First-principles data

DFT-r2SCAN predicts that hexagonal Dy2O3 (10-11) (top layer a half layer of O, then Dy) has a shift of the outer O atoms toward the vacuum, relative to the slab midplane of -0.54 angstrom. DFT-r2SCAN gives the (120) surface of orthorhombic CoSe2 [Pnnm] (ending in half a plane of Co over 2 Se) a shift of the outer Co atoms toward the vacuum, relative to the slab midplane of -1.77 angstrom. DFT-r2SCAN predicts that the (11-2) surface of BaZr2F10 [C2/c] (ending in F (out of 3 F) over 2 F, 2 F (out of 3 F) and F) has a shift of the outer F atoms toward the vacuum, relative to the slab midplane of -0.54 angstrom. r²SCAN+rVV10 predicts that tetragonal ThBi2 (1 0 0) [P4/nmm] (top layer a half layer of ThBi2, then ThBi2) has a shift of the outer Th atoms toward the vacuum, relative to the slab midplane of -0.43 angstrom and a shift of the outer Bi atoms toward the vacuum, relative to the slab midplane of 0.00 angstrom. r²SCAN+U gives the (11-1) surface of Ni2P2O7 [C2/m] (ending in half a plane of O over half a plane of O and P) a shift of the outer O atoms toward the vacuum, relative to the slab midplane of -0.27 angstrom. DFT-r2SCAN predicts that orthorhombic GaIrS (1 1 0) [Pmn21] (top layer GaS, then Ir) has a shift of the outer S atoms toward the vacuum, relative to the slab midplane of 0.19 angstrom and a shift of the outer Ga atoms toward the vacuum, relative to the slab midplane of -0.27 angstrom. DFT-r2SCAN gives rocksalt MnN (2 1 0) [Fm-3m] (top layer a half layer of MnN, then MnN) a shift of the outer Mn atoms toward the vacuum, relative to the slab midplane of -0.07 angstrom and a shift of the outer N atoms toward the vacuum, relative to the slab midplane of -0.15 angstrom. DFT-r2SCAN gives orthorhombic BaTi2O5 (0 1 0) [Pnma] (top layer BaTi2O5, then BaTi2O5) a shift of the outer Ba atoms toward the vacuum, relative to the slab midplane of -0.01 angstrom and a shift of the outer Ti atoms toward the vacuum, relative to the slab midplane of -0.16 angstrom. DFT-r2SCAN predicts that trigonal SrZnPdF6 (11-20) [P312] (top layer F, then F and F) has a shift of the outer F atoms toward the vacuum, relative to the slab midplane of -0.12 angstrom. DFT-r2SCAN gives tetragonal Ti4TaN4 (1 0 1) [I4/m] (top layer Ti, then N and Ti) a shift of the outer Ti atoms toward the vacuum, relative to the slab midplane of -0.23 angstrom. DFT-r2SCAN gives tetragonal SrRhGeN (1 0 0) [P4/nmm] (top layer SrRhGeN, then SrRhGeN) a shift of the outer Sr atoms toward the vacuum, relative to the slab midplane of -0.25 angstrom, a shift of the outer Rh atoms toward the vacuum, relative to the slab midplane of 0.03 angstrom, a shift of the outer Ge atoms toward the vacuum, relative to the slab midplane of 0.14 angstrom and a shift of the outer N atoms toward the vacuum, relative to the slab midplane of -0.40 angstrom. DFT-r2SCAN gives orthorhombic Ti5C4N (0 1 0) [Immm] (top layer Ti5C4N, then Ti5C4N) a shift of the outer Ti atoms toward the vacuum, relative to the slab midplane of -0.10 angstrom, a shift of the outer C atoms toward the vacuum, relative to the slab midplane of 0.02 angstrom and a shift of the outer N atoms toward the vacuum, relative to the slab midplane of -0.03 angstrom.